Computed values

| crystal | theory | remark | result |
|---|---|---|---|
| amorphous HfO2 covered by NbRh | r2SCAN | a learned potential made the glass; this method failed a lab check: effective work function on HfO₂ | effective work function 3.90 eV |
| amorphous Al2O3 covered by Pb3Ni | r2SCAN | a learned potential made the glass; this method failed a lab check: effective work function on HfO₂ | effective work function 4.11 eV |
| amorphous HfO2 covered by HfRh | r2SCAN | a learned potential made the glass; this method failed a lab check: effective work function on HfO₂ | effective work function 3.63 eV |
| amorphous SiO2 covered by In | r2SCAN | a learned potential made the glass | effective work function 3.84 eV; work function of the parted electrode 3.90 eV; unrelaxed work of separation 0.039 J/m² |
| amorphous Al2O3 covered by Pd3Pt | r2SCAN | a learned potential made the glass; this method failed a lab check: effective work function on HfO₂ | effective work function 5.12 eV |
| amorphous SiO2 covered by Ga3Ta | r2SCAN | a learned potential made the glass | effective work function 4.32 eV; work function of the parted electrode 4.38 eV; unrelaxed work of separation 0.157 J/m² |
| amorphous SiO2 covered by Be3Ca | r2SCAN | a learned potential made the glass | effective work function 3.08 eV; work function of the parted electrode 2.70 eV; unrelaxed work of separation 2.42 J/m² |
| W on amorphous Al2O3 | r2SCAN | a learned potential made the glass; this method failed a lab check: effective work function on HfO₂ | effective work function 4.02 eV |
| BaTa on amorphous ZrO2 | r2SCAN | a learned potential made the glass; this method failed a lab check: effective work function on HfO₂ | effective work function 3.50 eV |
| amorphous ZrO2 covered by Re3Bi | r2SCAN | a learned potential made the glass; this method failed a lab check: effective work function on HfO₂ | effective work function 4.43 eV |
| amorphous Al2O3 covered by Hf3V | r2SCAN | a learned potential made the glass; this method failed a lab check: effective work function on HfO₂ | effective work function 3.60 eV |
| amorphous SiO2 covered by Co | r2SCAN | a learned potential made the glass | effective work function 4.23 eV; work function of the parted electrode 4.46 eV; unrelaxed work of separation 0.942 J/m² |
| amorphous ZrO2 covered by BeHf | r2SCAN | a learned potential made the glass; this method failed a lab check: effective work function on HfO₂ | effective work function 3.74 eV |
| amorphous Al2O3 covered by Pb3Tc | r2SCAN | a learned potential made the glass; this method failed a lab check: effective work function on HfO₂ | effective work function 4.11 eV |
| amorphous ZrO2 covered by W3Pt | r2SCAN | a learned potential made the glass; this method failed a lab check: effective work function on HfO₂ | effective work function 4.19 eV |
| amorphous SiO2 covered by BiPb | r2SCAN | a learned potential made the glass | effective work function 3.95 eV; work function of the parted electrode 3.92 eV; unrelaxed work of separation 0.059 J/m² |
| amorphous Al2O3 covered by Fe3Hf | r2SCAN | a learned potential made the glass; this method failed a lab check: effective work function on HfO₂ | effective work function 3.91 eV |
| amorphous ZrO2 covered by IrNb | r2SCAN | a learned potential made the glass; this method failed a lab check: effective work function on HfO₂ | effective work function 4.21 eV |
| amorphous Al2O3 covered by LuPb | r2SCAN | a learned potential made the glass; this method failed a lab check: effective work function on HfO₂ | effective work function 3.42 eV |
| amorphous Al2O3 covered by Mo3Ni | r2SCAN | a learned potential made the glass; this method failed a lab check: effective work function on HfO₂ | effective work function 4.19 eV |
| amorphous ZrO2 covered by Ni3Be | r2SCAN | a learned potential made the glass; this method failed a lab check: effective work function on HfO₂ | effective work function 4.35 eV |
| Ta3W on amorphous HfO2 | r2SCAN | a learned potential made the glass; this method failed a lab check: effective work function on HfO₂ | effective work function 3.73 eV |
| amorphous HfSiO4 covered by Sb | r2SCAN | a learned potential made the glass; this method failed a lab check: effective work function on HfO₂ | effective work function 4.60 eV |
| Mo3Cr on amorphous HfO2 | r2SCAN | a learned potential made the glass; this method failed a lab check: effective work function on HfO₂ | effective work function 3.97 eV |
| amorphous HfO2 covered by Ta3Ba | r2SCAN | a learned potential made the glass; this method failed a lab check: effective work function on HfO₂ | effective work function 3.21 eV |
| amorphous Al2O3 covered by Ca3V | r2SCAN | a learned potential made the glass; this method failed a lab check: effective work function on HfO₂ | effective work function 3.35 eV |
| Sb3Ru on amorphous HfSiO4 | r2SCAN | a learned potential made the glass; this method failed a lab check: effective work function on HfO₂ | effective work function 4.82 eV |
| Ga3La on amorphous SiO2 | r2SCAN | a learned potential made the glass | effective work function 3.38 eV; work function of the parted electrode 2.58 eV; unrelaxed work of separation 1.36 J/m² |
| amorphous HfO2 covered by Y3Ti | r2SCAN | a learned potential made the glass; this method failed a lab check: effective work function on HfO₂ | effective work function 3.34 eV |
| amorphous Al2O3 covered by LaTi | r2SCAN | a learned potential made the glass; this method failed a lab check: effective work function on HfO₂ | effective work function 3.33 eV |
| amorphous ZrO2 covered by CoZn | r2SCAN | a learned potential made the glass; this method failed a lab check: effective work function on HfO₂ | effective work function 3.83 eV |
| amorphous ZrO2 covered by Hf3Ta | r2SCAN | a learned potential made the glass; this method failed a lab check: effective work function on HfO₂ | effective work function 3.68 eV |